Q: What does r2SCAN give for the 119Sn Mössbauer spectrum of ScRhSn4 (space group I4/mcm)?
A: The chemical isomer shift of tin relative to SnO2 or CaSnO3 is 2.16 mm/s, the quadrupole splitting (QS) at the Sn site is -1.14 mm/s, the zz component of the Sn electric-field-gradient tensor in its principal axis system is 13.8 ×10²¹ V/m² and the Sn quadrupolar asymmetry parameter η_Q is 0.03.